First-principles data

With r2SCAN+rVV10 with HSE06 band edges, we obtain for Fd-3m LaPt₂ (100) on top of Fm-3m NaCl (100) (remark: this method failed a lab check: a barrier's change between two metals on one substrate) an electron barrier of 2.04 eV and a hole barrier of 4.64 eV.

With r2SCAN+rVV10 with HSE06 band edges, we obtain for Fd-3m LaPt2(100) on F-43m BeTe(100), fit 2 (remark: this method failed a lab check: a barrier's change between two metals on one substrate) an electron barrier of 1.02 eV and a hole barrier of 1.37 eV.

With r2SCAN+rVV10 with HSE06 band edges, we obtain for Pm-3m YZn(100) on Fm-3m BaS(100) (remark: this method failed a lab check: a barrier's change between two metals on one substrate) an electron barrier of 0.501 eV and a hole barrier of 2.56 eV.

With r2SCAN+rVV10 with HSE06 band edges, we obtain for P6₃/mmc Sr (0001) on top of Fm-3m KCl (100) (remark: this method failed a lab check: a barrier's change between two metals on one substrate) an electron barrier of 0.724 eV and a hole barrier of 5.87 eV.

With r2SCAN+rVV10 with HSE06 band edges, we obtain for P4/mmm MnIr (110) on top of R-3c Al₂O₃ (11-23) (remark: this method failed a lab check: a barrier's change between two metals on one substrate) an electron barrier of 4.24 eV and a hole barrier of 3.96 eV.

Calculations on Im-3m Mo (110) on top of P4₂/nmc ZrO₂ (100) with r2SCAN+rVV10 with HSE06 band edges (remark: this method failed a lab check: a barrier's change between two metals on one substrate) yield an electron barrier of 1.39 eV and a hole barrier of 4.31 eV.

Calculations on an Yb₃Si₅/InAlP₂ (110) Schottky junction with r2SCAN with HSE06 band edges (remark: this method failed a lab check: a barrier's change between two contacts on one III–V crystal; this method failed a lab check: a barrier's change between two nitrides or other such compounds on Si or Ge) yield an electron barrier of 0.981 eV and a hole barrier of 1.25 eV.

Calculations on R-3 Mo₃Te₄ (10-11) on top of P4₂/nmc ZrO₂ (001) with r2SCAN+rVV10 with HSE06 band edges (remark: this method failed a lab check: a barrier's change between two metals on one substrate) yield an electron barrier of 2.18 eV and a hole barrier of 3.51 eV.

With r2SCAN+rVV10 with HSE06 band edges, we obtain for P63/mmc NiSb(10-11) on Fm-3m SrS(100) (remark: this method failed a lab check: a barrier's change between two metals on one substrate) an electron barrier of 1.39 eV and a hole barrier of 2.02 eV.

With r2SCAN+rVV10 with HSE06 band edges, we obtain for P-6m2 WN (10-10) on top of Fm-3m Li₃Sb (100) (remark: this method failed a lab check: a barrier's change between two metals on one substrate) an electron barrier of 1.04 eV and a hole barrier of -0.00838 eV.

Calculations on LiF (001) with a Pt (001) overlayer with r2SCAN+rVV10 with HSE06 band edges yield an electron barrier of 7.63 eV.

Calculations on Fm-3m Co₂FeAl (110) on top of Cmcm Sr₂Ta₂O₇ (010) with r2SCAN+rVV10 with HSE06 band edges (remark: this method failed a lab check: a barrier's change between two metals on one substrate) yield an electron barrier of 0.0493 eV and a hole barrier of 4.31 eV.